First-principles data

r²SCAN gives Ti6CoZn5 (Immm) a ρ × λ (worst axis) of 52.2 ×10⁻¹⁶ Ω m².
r²SCAN predicts that MgFeRh (#129) has a ρ × λ (worst axis) of 19.9 ×10⁻¹⁶ Ω m² and a current spin polarisation P of 70 %.
r²SCAN gives LaFeNi3Cu (#187) a ρ × λ (worst axis) of 18.7 ×10⁻¹⁶ Ω m² and a current spin polarisation P of 23 %.
r²SCAN predicts that YMnSiN (#129) has a ρ × λ (worst axis) of 49.4 ×10⁻¹⁶ Ω m².
r²SCAN gives Ni14ZnSn (#123) a ρ × λ (worst axis) of 12.2 ×10⁻¹⁶ Ω m² and a current spin polarisation P of 55 %.
r2SCAN+U predicts that VMo2O6 (#136) has a ρ × λ (worst axis) of 125 ×10⁻¹⁶ Ω m² and a current spin polarisation P of 100 %.
r²SCAN gives TiPd2Au3 (#11) a ρ × λ (worst axis) of 31.3 ×10⁻¹⁶ Ω m².
r²SCAN predicts that CaIrPd (Imma) has a ρ × λ (worst axis) of 23.8 ×10⁻¹⁶ Ω m².
r²SCAN predicts that Ce3Pa2PuN6 (#12) has a ρ × λ (worst axis) of 40.1 ×10⁻¹⁶ Ω m².
r²SCAN predicts that BaSrAuGe2Si (#69) has a ρ × λ (worst axis) of 140 ×10⁻¹⁶ Ω m².
r²SCAN predicts that Pd3Ag8 (C2/m) has a ρ × λ (worst axis) of 15.4 ×10⁻¹⁶ Ω m².
r²SCAN gives Zr3AuZn2 (#123) a ρ × λ (worst axis) of 22.6 ×10⁻¹⁶ Ω m².
r²SCAN gives YAu2Sb (R3m) a ρ × λ (worst axis) of 55.0 ×10⁻¹⁶ Ω m².
r²SCAN gives Ti4V2Mo5 (P-1) a ρ × λ (worst axis) of 18.5 ×10⁻¹⁶ Ω m².
r²SCAN predicts that Sc3Al (#71) has a ρ × λ (worst axis) of 18.6 ×10⁻¹⁶ Ω m².
r²SCAN gives Ca6Ni2Cu (#71) a ρ × λ (worst axis) of 30.0 ×10⁻¹⁶ Ω m².
r2SCAN+rVV10 gives Ge2Se3 (#166) a ρ × λ (worst axis) of 29.1 ×10⁻¹⁶ Ω m².
r²SCAN gives Y3Au2Zn2Si4 (Immm) a ρ × λ (worst axis) of 23.4 ×10⁻¹⁶ Ω m².
r²SCAN gives Sr6Pd3Au (P21/m) a ρ × λ (worst axis) of 65.5 ×10⁻¹⁶ Ω m².
r²SCAN gives SrAu2SnGe (#129) a ρ × λ (worst axis) of 19.0 ×10⁻¹⁶ Ω m².
r²SCAN gives LaPt6Ge3Si (#187) a ρ × λ (worst axis) of 49.9 ×10⁻¹⁶ Ω m².
r²SCAN predicts that SrNiRhAs2 (I-4m2) has a ρ × λ (worst axis) of 26.7 ×10⁻¹⁶ Ω m².
r²SCAN gives Mg2Rh12As7 (P-6) a ρ × λ (worst axis) of 48.8 ×10⁻¹⁶ Ω m².
r2SCAN+rVV10 predicts that SrAuSb (#187) has a ρ × λ (worst axis) of 65.0 ×10⁻¹⁶ Ω m².
r2SCAN+U gives Sr3CaFe4O12 (Amm2) a ρ × λ (worst axis) of 33.2 ×10⁻¹⁶ Ω m² and a current spin polarisation P of 100 %.
r2SCAN+rVV10 predicts that La12Co5Ir (#12) has a ρ × λ (worst axis) of 31.2 ×10⁻¹⁶ Ω m².
r²SCAN gives Mo2RhPt6 (#12) a ρ × λ (worst axis) of 18.8 ×10⁻¹⁶ Ω m².
r2SCAN+rVV10 gives monoclinic VTe2 (C2/m) a ρ × λ (worst axis) of 46.9 ×10⁻¹⁶ Ω m² and a current spin polarisation P of -42 %.
r²SCAN predicts that Sr4Pt3Si (#25) has a ρ × λ (worst axis) of 121 ×10⁻¹⁶ Ω m².
r²SCAN predicts that W2MoMnB4 (#25) has a ρ × λ (worst axis) of 16.4 ×10⁻¹⁶ Ω m² and a current spin polarisation P of -17 %.
r²SCAN predicts that Ta3Sb (#123) has a ρ × λ (worst axis) of 15.5 ×10⁻¹⁶ Ω m².
r²SCAN gives SrMnRhGe2 (#119) a ρ × λ (worst axis) of 52.1 ×10⁻¹⁶ Ω m².